Task: estimate the r²SCAN result for the Σ3 [1-10] asymmetric tilt grain boundary with boundary planes (22-1) and (001) in bcc Mo (remark: not checked against measurements).
Answer: work of separation (W_sep) 5.32 J/m2

Q: What does r²SCAN give for the fcc Cu(111) / 45.2 O atoms per nm² / fcc Cu(111) junction (listed from the bottom up, close-packed rows parallel, the two leads aligned) (remark: this method missed its lab check; an idealized interface; the parted faces rebuild; a lower structure may exist)?
A: The W_sep (weakest cleavage plane) is 0.93 J/m2.

Q: What does PBEsol give for the Σ55 (9-52)[11-2] symmetric tilt grain boundary in bcc Ta (remark: not checked against measurements; may depend on the cell's size)?
A: The work of separation (W_sep) is 4.35 J/m2.

Q: What does r²SCAN give for the Σ7 (21-30)[0001] symmetric tilt grain boundary in hcp Os (remark: not checked against measurements)?
A: The work of separation (W_sep) is 6.14 J/m2.

Q: What does r²SCAN give for the (11-22)[1-100] symmetric tilt grain boundary in AlB2-type TiB2 (remark: not checked against measurements)?
A: The work of separation (W_sep) is 4.51 J/m2.

Task: estimate the RPBE result for the fcc Rh(111) / 7.1 O atoms per nm² / fcc Rh(111) junction (listed from the bottom up, close-packed rows parallel, the two leads aligned) (remark: the same calculation in r2SCAN missed its lab check; an idealized interface; a lower structure may exist).
Answer: W_sep (weakest cleavage plane) 1.58 J/m2

Task: estimate the RPBE result for the Σ25 (430)[001] symmetric tilt grain boundary in fluorite NiSi2 (remark: not checked against measurements; the work of separation may be too high; may not be converged; the cut leaves faces that lie above the crystal's plain ones; may depend on the cell's size).
Answer: work of separation (W_sep) 1.39 J/m2

Q: What does r²SCAN give for the Σ5 (430)/(100)[001] asymmetric tilt grain boundary in rock-salt MgO (remark: not checked against measurements)?
A: The work of separation (W_sep) is 1.13 J/m2.

Task: estimate the RPBE result for the Σ5 [001] asymmetric tilt CSL boundary joining the (430) and (100) planes in fcc aluminum (remark: not checked against measurements).
Answer: work of separation (W_sep) 1.33 J/m2

Task: estimate the r²SCAN result for the Σ9 (114)[1-10] symmetric tilt grain boundary in rock-salt TaC (remark: not checked against measurements).
Answer: work of separation (W_sep) 3.11 J/m2

Q: What does RPBE give for the Σ19(532) STGB with a [-111] tilt axis in bcc-Nb (remark: not checked against measurements; may depend on the cell's size)?
A: The work of separation (W_sep) is 3.52 J/m2.

Q: What does PBEsol give for the Σ57 (445)[1-10] symmetric tilt grain boundary in fcc Ir (remark: not checked against measurements)?
A: The work of separation (W_sep) is 4.24 J/m2.